Relaxed structures from a DFT study of Rh on Zr's site in ZrO2 (P21/c)

They can include metastable forms, forms that only their symmetry keeps from distorting, and reference structures, such as a clean host or a free molecule. Many lattices were held, and may come from another functional. Learned potentials proposed many of the starting structures, and made any amorphous part.

A supercell with the defect (96 O, 1 Rh and 47 Zr atoms, charge -2, net moment 3 μB), relaxed in HSE06:
144
Lattice="-4.2917 -10.4497 -5.2508 4.2917 -10.4497 5.2508 -11.1685 5.2249 5.2802" pbc="T T T"
Zr -3.381 -10.225 -3.727
O -4.952 -9.116 -2.757
O -4.496 -11.81 -2.499
O -4.512 -6.574 -2.498
O -2.712 -4.283 -1.862
O -2.612 -14.775 -1.835
O -7.769 -9.551 -1.812
O -2.637 -9.597 -1.822
Zr -6.051 -10.668 -1.524
Zr -6.053 -5.44 -1.521
Zr -3.815 -13.294 -1.092
Zr -8.962 -8.055 -1.081
Zr -3.782 -8.049 -1.077
O -2.118 -17.377 -0.783
O -7.251 -12.169 -0.783
O -2.102 -12.183 -0.788
O -12.41 -6.939 -0.765
O -7.256 -6.941 -0.777
O -2.127 -7.038 -0.746
O -0.236 -19.618 -0.128
O -5.389 -14.406 -0.1
O -0.216 -14.407 -0.122
O -10.515 -9.184 -0.106
O -5.394 -9.186 -0.106
O -0.224 -9.198 -0.124
O -10.525 -3.965 -0.103
O -5.385 -3.953 -0.111
O -0.174 -3.87 -0.018
O -4.922 -11.724 0.126
O -10.075 -6.495 0.149
O -4.934 -6.487 0.141
O -3.061 -13.965 0.801
O -3.065 -8.756 0.834
O -8.204 -8.722 0.82
O -13.352 -3.534 0.805
O -8.207 -3.496 0.812
O -3.062 -3.489 0.819
Zr -1.334 -18.062 1.105
Zr -6.49 -12.84 1.111
Zr -1.338 -12.848 1.109
Zr -11.642 -7.618 1.123
Zr -6.486 -7.612 1.114
Zr -1.348 -7.589 1.072
Zr -11.638 -2.372 1.134
Zr -6.491 -2.38 1.113
Zr -1.319 -2.409 1.101
Zr -4.252 -15.456 1.545
Zr -9.397 -10.227 1.547
Zr -4.251 -10.233 1.534
Zr 0.909 -10.215 1.519
Zr -4.242 -4.994 1.534
Zr 0.899 -5.006 1.515
Zr -4.236 0.224 1.537
Zr 0.943 -15.452 1.555
Zr -9.404 -4.991 1.556
O -2.552 -16.582 1.847
O -2.538 -11.355 1.843
O -7.678 -11.332 1.835
O -7.687 -6.109 1.844
O -7.648 -0.867 1.832
O -2.531 -0.881 1.845
O -12.842 -6.14 1.865
O -2.547 -6.114 1.858
O -5.816 -14.33 2.52
O -0.73 -14.333 2.494
O -10.953 -9.105 2.53
O -5.811 -9.107 2.516
O -0.656 -9.107 2.504
O -10.994 -3.901 2.533
O -5.812 -3.876 2.516
O -0.669 -3.892 2.543
O -5.797 1.349 2.515
O -5.357 -11.802 2.749
O -10.364 -1.406 2.667
O -5.365 -17.017 2.773
O -10.497 -11.782 2.778
O -0.204 -11.791 2.752
O -10.505 -6.57 2.779
O -5.366 -6.568 2.768
O -0.215 -6.557 2.775
O -5.342 -1.345 2.772
O -8.633 -14.78 3.437
O -3.494 -14.791 3.438
O -8.63 -9.559 3.442
O -3.489 -9.569 3.44
O 1.674 -9.536 3.413
O -8.641 -4.318 3.434
O -3.49 -4.33 3.441
O -8.605 0.895 3.441
Zr -6.917 -10.677 3.741
Zr -1.767 -10.67 3.731
Zr -6.935 -5.437 3.74
Zr -1.772 -5.447 3.743
Rh -12.03 -0.202 3.736
Zr -6.92 -0.223 3.741
Zr -6.93 -15.901 3.753
Zr -12.071 -10.674 3.759
Zr -12.076 -5.452 3.758
Zr 0.483 -13.293 4.149
Zr 0.469 -8.055 4.15
Zr -9.826 -13.28 4.179
Zr -4.681 -13.284 4.167
Zr -9.824 -8.062 4.183
Zr -4.679 -8.068 4.172
Zr -9.866 -2.792 4.165
Zr -4.676 -2.832 4.169
Zr -9.842 2.365 4.183
O -8.099 -12.193 4.443
O -2.96 -12.178 4.459
O 2.19 -12.149 4.476
O -8.117 -6.933 4.471
O -2.971 -6.943 4.474
O -8.097 -1.726 4.471
O -6.242 -9.183 5.134
O -1.091 -9.168 5.13
O -6.234 -3.959 5.146
O -10.954 -11.728 5.396
O -5.783 -11.71 5.351
O -0.653 -11.693 5.393
O -10.939 -6.502 5.407
O -5.786 -6.492 5.4
O -0.644 -6.492 5.395
O -5.779 -1.27 5.401
O -10.934 3.982 5.407
O -10.849 -1.337 5.477
O 1.239 -8.731 6.046
O -9.048 -8.725 6.06
O -3.905 -8.732 6.053
O -9.042 -3.529 6.061
O -3.912 -3.501 6.067
O -9.003 1.675 6.06
Zr -7.343 -7.602 6.385
Zr -2.21 -7.622 6.366
Zr -7.362 -2.387 6.37
Zr -5.127 -10.237 6.814
Zr -5.113 -5.001 6.805
O -8.582 -11.395 7.012
O -8.552 -6.12 7.121
O -3.396 -6.117 7.102
O -8.535 -0.901 7.122
O -6.574 -9.002 7.737
O -6.667 -3.862 7.777
O -6.215 -6.518 8.042
Zr -7.785 -5.443 9.015
